[r2SCAN meta-GGA] diffusion of the Ni self-interstitial along the coincidence interface of Si-terminated NiSi2(111) with Ti-terminated TiN(111), matched at 7:12 surface cells, rotated by 10.9°, TiN strained by -2.8% and -2.8% (remark: this method missed its lab check; an idealized interface; a path might leave an antisite behind): migration barrier E_m, [-101] direction = 1.71 eV, migration barrier E_m, [1-21] direction = 1.71 eV, lowest-direction migration energy relative to bulk = 0.02 eV, migration barrier in the easiest direction minus the bulk's, plus the segregation energy = -1.75 eV
[optB86b-vdW on r²SCAN geometries] hexagonal TiB2 (P6/mmm), diffusion of interstitial Ag (remark: not checked against measurements): E_m in the (001) plane = 1.91 eV, E_m (3D) = 2.55 eV, energy of the true interstitial relative to the lowest-energy configuration, in which it occupies a host site = 1.45 eV, diffusion barrier between interstitial sites, excluding paths that rest on a host atom's site = 0.45 eV
[DFT (PBEsol)] monoclinic InGaZnO4 (P2/m), diffusion of interstitial Fe, with its cations ordered, path: the lowest for long-range travel along one line, charge +2 (remark: not checked against measurements): migration energy barrier = 0.75 eV
[DFT (PBEsol)] tetragonal LaSi2 (I4_1/amd), v(Si) defect (remark: the same calculation in r2SCAN missed its lab check on diffusion in compounds): basal-plane migration energy = 0.31 eV, sum of defect formation energy and basal-plane migration barrier, stoichiometric crystal at 300 °C = 1.34 eV, c-axis migration barrier = 0.35 eV, defect formation energy plus migration barrier along the c axis, stoichiometric crystal at 300 °C = 1.38 eV
[r2SCAN meta-GGA] hexagonal Ti3SiC2 (P6_3/mmc), Ru diffusing by the vacancy mechanism, on Si's site, paired with a vacancy of Si (remark: not checked against measurements; a lower path may be missing; activation energies built on it missed their lab check): E_m in the (001) plane = 0.76 eV, energy of the highest solute–vacancy exchange transition state above the lowest-energy solute–vacancy pair = 0.63 eV
[r2SCAN meta-GGA] diffusion of the Al self-interstitial along the metastable form of the coincidence interface of Al-terminated θ-CuAl2(001) with Ta-terminated WC-type TaN(0001), matched at 3:15 surface cells, rotated by 15°, TaN strained by 0.1% and -3.7% (remark: this method missed its lab check; an idealized interface; the defect's lowest form includes an antisite, and might come apart; the clean interface may be only metastable): migration barrier E_m, [010] direction = 1.26 eV, migration barrier E_m, [-100] direction = 1.26 eV, lowest-direction migration energy relative to bulk = 0.37 eV, migration barrier in the easiest direction minus the bulk's, plus the segregation energy = -1.42 eV
[r2SCAN meta-GGA] alpha-Al2O3, diffusion of interstitial Na, path: the lowest for long-range travel within one plane, charge +1 (remark: not checked against measurements): migration energy barrier = 2.68 eV, migration volume (positive if pressure raises the barrier) = 5.6 Å3, slope of migration energy vs. tensile biaxial strain in the (001) plane = -51 meV/%, lower limit over orientations of the slope of hopping barrier versus tensile strain, uniaxial loading along [100] = -63 meV/%, maximum strain derivative of the migration barrier over orientations, uniaxial stress along [100] (tensile strain positive) = 11 meV/%
[RPBE] C54 TiSi2 (Fddd), Pt migration by the vacancy mechanism, path: the lowest for long-range travel along one line, on Ti's site, paired with a vacancy of Ti (remark: not checked against measurements): migration energy barrier = 4.10 eV